DFT results

Compound & Space group & Case & Theory & Remark & Energy given off on taking up H2 [eV per molecule] \\
\hline
Zr4IrGa & P4/mcc & species: H2, start: crystal & PBEsol & the crystal is unstable & 2.09 \\